DFT results

Within r2SCAN meta-GGA, trigonal Al1 C1 O1 W1 in P3m1, no. 156 (keeping the AlWCN lattice) is found to have a density of states within about 0.2 eV of the Fermi level of 0.515 states/eV per atom and a mean Fermi velocity of 2.593 10⁵ m/s.
Within DFT-LDA, Ga7AlP3As5 in Cm is found to have an electron effective mass of 0.05 electron masses.
Within r2SCAN meta-GGA, orthorhombic H1 O1 Rb1 in Cmcm, no. 63 is found to have an electron effective mass of 0.45 electron masses.
spinel ZnIn2O4 in Fd-3m was studied in PBE+D3, where its theoretical smallest direct gap equals 1.298 eV.
Within DFT-LDA, tetragonal Se2 Sr1 in I4/mmm, no. 139 is found to have a lowest optical phonon at the zone centre (negative if imaginary) of 27.56 cm⁻¹.
tetragonal Al2 La1 O6 Sc1 in I-42m, no. 121 was studied in DFT (PBE), where its electron effective mass equals 1.23 electron masses.
FePd in Pm-3m was studied in SCAN (remark: not the ground state; doubtful: it includes the strain energy of another functional's geometry), where its energy relative to the CuPt type structure equals -7.67 meV/atom.
monoclinic In3 N8 Sc4 Y1 in Pm, no. 6 (-2% (001) biaxial strain) was studied in DFT (PBEsol), where its lattice constant a equals 5.518 Å, its lattice constant b equals 3.192 Å, its lattice constant c equals 10.83 Å, its density equals 6.395 g/cm³, its mean distance to the nearest neighbour equals 2.240 Å and its shortest distance from In to its first shell of neighbours equals 2.262 Å.
LiOsCa2O6 in Fm-3m (at 12 GPa) was studied in DFT (PBE), where its density of states within about 0.2 eV of the Fermi level equals 0.374 states/eV per atom.
ZnHfO3 in R3c (+2% biaxial strain in the (11-20) plane) was studied in DFT (PBEsol), where its electron effective mass equals 0.37 electron masses.
Within GFN1-xTB (tight binding), monoclinic ordered Sn0.25Si0.25Ge0.5 in Cm, no. 8 is found to have a volume of 25.2 Å³ per atom.
rhombohedral ordered Sn0.75Si0.25O2 in R-3, no. 148 ((10-10) in-plane biaxial strain of +3%, no out-of-plane cell relaxation) was studied in HSE06@PBE, where its theoretical smallest direct gap equals 1.446 eV.
TaSi2 in Fm-3m was studied in PW91 (remark: doubtful: it includes the strain energy of another functional's geometry), where its energy relative to the P6222 structure equals 865.7 meV/atom.
cubic Ga1 Li3 Sr1 Te4 in P-43m, no. 215 was studied in DFT-LDA, where its theoretical band gap equals 0.83 eV.
Within DFT (PBEsol), L12-ordered Au3Cu is found to have a mean Fermi velocity of 8.958 10⁵ m/s.
Within DFT (PBE), rhombohedral O3 Sr1 Zr1 in R3m, no. 160 is found to have a formation energy of -3.26 eV per atom. As measured, O3 Sr1 Zr1 (Pnma) has a formation enthalpy of -422.6 kcal/mol (298 K).
Within PBE0@PBE, orthorhombic Ba2 In1 Sb1 Se5 in Cmc21, no. 36 (ε_[001] = +2.25%, uniaxial) is found to have a theoretical smallest direct gap of 2.683 eV.
Within MACE-MPA-0 (machine-learned potential), orthorhombic Hf1 O5 W1 in Pmn21, no. 31 (-1% (100) biaxial strain) is found to have an energy relative to the unstrained cell of 3.329 meV/atom and a mean in-plane stress, positive in tension of -3.673 GPa.
Within r2SCAN meta-GGA, inverse spinel Fe3O4 (+2.4% (001) biaxial strain) (remark: not the ground state) is found to have a theoretical band gap of 0.00 eV.
Within SevenNet-l3i5 (machine-learned potential), hexagonal C1 Mo4 P2 in P-62m, no. 189 is found to have an elastic constant C11 of 233.3 GPa, an elastic constant C12 of 251.6 GPa, an elastic constant C13 of 217.3 GPa, an elastic constant C33 of 264.7 GPa and an elastic constant C44 of 92.55 GPa.
Within PET-MAD-S 1.6 (machine-learned potential), monoclinic ordered Sn1.5Ge1.5N4 in Pm, no. 6 is found to have a lowest optical phonon at the zone centre (negative if imaginary) of 66.83 cm⁻¹.
Ga2NP in P3m1 was studied in RPBE, where its formation energy equals -0.20 eV per atom.
Within DFT (PBE), a two-dimensional crystal of Mo1 S6 W2 (uniaxial strain of +4.8% parallel to the shortest primitive vector) is found to have an electron effective mass of 0.35 electron masses.
Within DFT (PBEsol), orthorhombic ordered Ge0.5Si0.5O2 in Cmmm, no. 65 (ε_[001] = -1%, uniaxial) is found to have a volume of 8.7 Å³ per atom.